Calculated properties

- low-density amorphous InGaZnO4 (4.75 g/cm³), Zn atom (bonded to 4 O at 1.95 to 2.02 Å), melt-quench model no. 6, without defects: HSE06 on r2SCAN geometries (remark: such values missed their lab check; a learned potential made the glass) ⁶⁷Zn NMR quadrupolar coupling parameter C_Q -12.0 MHz
- MFM capacitor at V = 0 (film: Pca21 Hf0.5Zr0.5O2 (111), both electrodes: Ru (0001)), 6 cation planes thick, ordered alloy, hcp Ru strained to fit the film, abrupt single-domain model, polarization counted from cubic fluorite, polarized from bottom to top, with one added H atom in the bottom electrode, one per 45 Å², neutral cell: LDA on r2SCAN+rVV10 geometries (remark: not checked against measurements) formation energy of the added H (relative to H2 at 0 K, uncorrected) -0.16 eV
- Ir(111): Ir(CH3C(O)CC(CH3)O)(C2H4)2* -> Ir(C2H4)2* + CH3C(O)CC(CH3)O*: r2SCAN+rVV10//rev-vdW-DF2 (remark: this method puts whole depositions too far uphill) reaction energy with each species adsorbed separately -0.58 eV
- cyclo[CH2CH2CH2CH2CH2CH] surface species on tungsten (110): RPBE//rev-vdW-DF2 (remark: the same calculation in rev-vdW-DF2 missed its lab check) E_f (vs. CH4(g), H2(g)) 5.49 eV
- 2H-MoS2, substitutional C impurity at the S site (CS), 2H polytype, lattice parameters from experiment, C3v defect in the 0 charge state: HSE06 mean separation of the defect's carbon atom from 3 neighbouring molybdenum atoms 2.010 Å
- Si, Fe-In pair (Fe_i–In_Si), charge +1, spin 2, about Cs symmetry, nucleus: Fe with 9 Si at 2.41 to 2.85 Å and 1 In at 2.77 Å, part of the defect and with the most spin: DD-PBE0 on HSE06 geometries Voronoi atomic spin population ρ 2.736 electrons
- reaction Rh(acac)* + H* → Rh* + Hacac* on Rh(211), Hacac: acetylacetone (enol), acac: acetylacetonate: harmonic transition-state theory on optB88-vdW//rev-vdW-DF2 (remark: the same calculation in rev-vdW-DF2 missed its lab check on barriers; the saddle is only one stage's, and another may be higher; DFT didn't follow the whole path) base-10 logarithm of the per-site forward rate constant in s⁻¹ at 200 °C and unit coverages 2.5, base-10 logarithm of the per-site forward rate constant in s⁻¹ at 300 °C and unit coverages 4.4, base-10 logarithm of the per-site forward rate constant in s⁻¹ at 400 °C and unit coverages 5.7, log₁₀(k_−1/s⁻¹), reverse step, per site with θ = 1 for each reacting adsorbate, T = 300 °C 8.1
- amorphous In-Ga mixed oxide with a molar In-to-Ga ratio of 1:2, O atom (of a hydroxyl; neighbours In at 2.09 Å (which has 5 O), In at 2.15 Å (6 O); H at 0.977 Å; 0.98 Å from the defect) at an O vacancy holding two H (charge +2; as one H on metal and a hydroxyl; the missing O was bonded to 1 In and 2 Ga; nearest metals Ga at 1.8 Å, In at 2.1 Å, Ga at 2.2 Å, In at 3.3 Å and Ga at 3.6 Å): r2SCAN (remark: not checked against measurements; a learned potential made the glass; the structure isn't a minimum in HSE06; without the cell's charged background, about 0.2 eV higher per unit of positive charge; with the core hole its sign may differ) initial-state O 1s binding energy relative to the average for oxygen in the defect-free film 0.05 eV, initial-state oxygen 1s core-electron binding energy minus that of the same atom without the defect 0.87 eV
- beta-Ga2O3 [C2/m], interstitial Pd: DD-RSH-CAM (remark: a lower state may be missing; less sure for a partly filled d or f shell; the host's gap may be too wide; this method missed its lab check) transition level (+4/+2) above E_v 2.06 eV, transition level (+4/+2) below E_c 3.69 eV, double donor level (+2/+1) above E_v 3.00 eV, double donor level (+2/+1) below E_c 2.74 eV, donor level (+1/0) above E_v 4.08 eV, donor level (+1/0) below E_c 1.67 eV
- short-circuited SrIrO3/PbTiO3/SrIrO3 (001) capacitor with a tetragonal P4mm film and SrO-terminated electrodes, 17 cation layers, TiO2-terminated, cubic perovskite SrIrO3 strained to match the film, abrupt interfaces, single domain: spin-polarized r2SCAN+rVV10 on geometries relaxed without spin (remark: the same calculation in r2SCAN+rVV10 missed its lab check; carriers spilled into the film in r2SCAN+rVV10, so barriers and fields reflect a pinned band edge, not the interface; includes any change in the interface's bonding) Φ_n(P away from electrode) − Φ_n(P toward electrode) 1.54 eV
- monoclinic HfO2 [P2_1/c], substitutional Pb impurity at the Hf site (PbHf): DD-RSH-CAM (remark: spin-orbit coupling matters here, and is left out) transition level (0/-2) above E_v 3.94 eV, transition level (0/-2) below E_c 2.85 eV
- fluorinated ZnO(10-10) in the wurtzite structure, 11.9×10¹⁴ F/cm², ligand transfer F* + TiCl4 → Cl* + TiFCl3, which hands Cl to a top Zn atom (originally bonded to 4 F and 1 O), surface area of 1.34 nm² per cell: r2SCAN+rVV10 (remark: the saddle covers only part of the step; the surface is metastable, as it has a lower form) net Bader charge on the reacting Zn atom at the saddle point 1.41 e, net Bader charge on the reacting F atom at the saddle point -0.78 e, net Bader charge on the reacting Ti atom at the saddle point 2.15 e, net Bader charge on the reacting Cl atom at the saddle point -0.64 e
- Mo(C6H6)2 on the 0.25 ML hcp-O (2×2) precovered Ru(0001) surface, molecularly adsorbed at 0.99 per nm²: r2SCAN+rVV10 (remark: at best metastable, as a reacted form is lower in r2SCAN+rVV10) shortest H_ads–Ru_surf bond distance 2.41 Å, largest-magnitude change in Mo-C bond length on adsorption (signed) 0.015 Å, largest-magnitude change in C-H bond length on adsorption (signed) 0.010 Å
- gaseous Ir(NH2), name: amidoiridium: ωB97X-D3(BJ) Hirshfeld partial charge on iridium 0.02 e, sum of Hirshfeld atomic charges in the amido ligand -0.02 e, net Hirshfeld spin population at the Ir site 1.74, amido ligand spin population (Hirshfeld) 0.26
- a 3-layer stack of MoSe2 in AbA BcB CbC stacking, sites lettered from the bottom, anions in capitals: rev-vdW-DF2 with spin-orbit coupling (remark: not checked against measurements) E_VBM(Γ) − E_vac (top side) -5.269 eV, fraction of the VBM state localized on layer 1 from the bottom 18 %, fraction of the VBM state localized on layer 2 from the bottom 60 %, fraction of the VBM state localized on layer 3 from the bottom 21 %, conduction band minimum at 0.56 of the way along Γ–K relative to the top vacuum level -4.279 eV, layer-projected weight of the conduction band minimum (CBM) on layer 1 from the bottom 32 %
- an O vacancy in a stack of amorphous HfO2 between Ti3AlC(001) electrodes, 9.2 Å from the electrode's outer plane at interface 1, in the amorphous HfO2, at a site bonded to 4 Hf, 7.2×10¹³ per cm²: r2SCAN (remark: one site in one model; not checked against measurements) defect formation energy for electrons exchanged with the electrode Fermi level, with respect to O2 molecules 6.60 eV, ΔE(O at this site → O interstitial inside the metal electrode), negative if downhill 2.24 eV, O scavenging energy, site to pre-existing electrode C vacancy (negative if favorable) 0.74 eV, interface segregation energy of O from this site, nearer interface (negative if favourable) 1.68 eV